Computed values

Q: What does r2SCAN give for the (1 0 0) facet of triclinic strontium aluminum oxide (Sr₃Al₄O₉) (P-1) (O-terminated, with Sr beneath)?
A: The surface formation energy is 0.8 J/m2.

Q: What does r²SCAN+rVV10 with HSE06 band edges give for the point defect O_{N} in monoclinic C₆H₅Cu₂N₅ (P2₁/c) (defect on 4e at 0.29, 0.06, 0.78, at the chemical potentials of the phases the host would decompose to) (remark: further charges may be stable)?
A: The defect formation energy of the +1 charge state for E_F at the valence band edge is -0.07 eV, the defect formation energy of the 0 charge state for E_F at the valence band edge is 1.94 eV and the defect formation energy of the -1 charge state for E_F at the valence band edge is 5.52 eV.

Q: What does HSE06 give for the point defect La_{Y} in A-type Y₂O₃?
A: The (-/2-) double acceptor level above the valence band is 5.54 eV and the (-/2-) double acceptor level below the conduction band is 0.20 eV.

Q: What does r²SCAN+U give for the (11-20) facet of trigonal strontium cobalt ruthenium oxide (SrCoRuO₆) (P312) (terminated by 2 O, with O beneath, from the bulk band edges)?
A: The electron affinity (EA) is 6.0 eV.